Computed values

B3LYP-D4/C-PCM with no outer waters gives [Cu(HO2)(H2O2)(O2)(H2O)] (solvent: water) (square planar, triplet, ligand bound by 2 O and 1 OH, protonated at O ×2 and coordinated O; ligand, in any protonation state: peroxide) (remark: a ligand is largely a radical, so the oxidation state is only formal) a distance from the most positive H to its bonded O atom of 0.972 Å, a zero-point energy of 198.0 kJ mol⁻¹ and a coordination number of the Cu center of 4.
B3LYP-D4/C-PCM with no outer waters predicts that [Mn(NO3)2(H2O)4] (solvent: water) (pentagonal bipyramidal, sextet, ligand bound by 3 O; ligand, in any protonation state: nitrate) has a distance from the most positive H to its bonded O atom of 0.971 Å, a zero-point energy of 336.4 kJ mol⁻¹ and a coordination number of the Mn center of 7.
B3LYP-D4/C-PCM with no outer waters predicts that the aqueous species Co(C6H6O7)(H2O)3⁺ (octahedral, singlet, ligand bound by 1 alcohol OH and 2 carboxyl O, protonated at carboxyl O and coordinated alcohol O; ligand, in any protonation state: citrate) (remark: a species may have a lower form) has a distance from the most positive H to its bonded O atom of 0.974 Å, a zero-point energy of 552.6 kJ mol⁻¹ and a coordination number of the Co center of 6.
B3LYP-D4/C-PCM with no outer waters gives the aqueous species Co(NO3)(OH)(H2O)4⁺ (octahedral, singlet, ligand bound by 1 O; ligand, in any protonation state: nitrate) (remark: a closed shell was kept, though an open one is lower) a distance from the most positive H to its bonded O atom of 0.975 Å, a zero-point energy of 353.1 kJ mol⁻¹ and a coordination number of the Co center of 6.
B3LYP-D4/C-PCM with no outer waters gives the aqueous species Fe(C6H15NO3)(H2O)5³⁺ (octahedral, sextet, ligand bound by 1 alcohol O, protonated at alcohol O ×2 and amine N; ligand, in any protonation state: triethanolamine) a distance from the most positive H to its bonded O atom of 0.972 Å, a zero-point energy of 921.9 kJ mol⁻¹ and a coordination number of the Fe center of 6.
B3LYP-D4/C-PCM with no outer waters predicts that aqueous [Mn(C2H7NO)(OH)(H2O)3]⁺ (octahedral, sextet, ligand bound by 1 alcohol OH and 1 amine N, protonated at coordinated alcohol O; ligand, in any protonation state: ethanolamine) has a distance from the most positive H to its bonded O atom of 0.971 Å, a zero-point energy of 480.9 kJ mol⁻¹ and a coordination number of the Mn center of 6.
B3LYP-D4/C-PCM with no outer waters predicts that aqueous [Ru(C10H13N2O8)(H2O)] (octahedral, doublet, ligand bound by 2 amine N and 3 carboxyl O, protonated at carboxyl O; ligand, in any protonation state: ethylenediaminetetraacetate) has a distance from the most positive H to its bonded O atom of 0.978 Å, a zero-point energy of 731.5 kJ mol⁻¹ and a coordination number of the Ru center of 6.
B3LYP-D4/C-PCM with no outer waters gives the [WO2(C2H2O3)(OH)]⁻ anion in water (distorted square pyramidal, singlet, ligand bound by 1 alcohol O and 1 carboxyl O; ligand, in any protonation state: glycolate) a distance from the most positive H to its bonded O atom of 0.970 Å, a zero-point energy of 168.2 kJ mol⁻¹ and a coordination number of the W center of 5.